DFT results

Within PW91, wurtzite SiGe is found to have a lowest zone-centre optic mode frequency (negative when imaginary) of 71.36 cm^-1. Within DFT-PBEsol, titanium tantalum silicide (Ti$_3$TaSi$_8$) [Cm] (uniaxial [010] strain of +3.6%, laterally clamped) is found to have a computed band-gap energy of 0.00 eV.